Calculated properties

- PtNb2S6 (C2/m, #12): rev-vdW-DF2 atomic volume 19 Å³ per atom
- triclinic CuWO4 (P-1), Re substituting for Cu, 1 in 4: AK13 (remark: not the ground state) net spin magnetic moment per cell 4 μ_B, maximum spin magnetic moment on a single atom 2.614 μ_B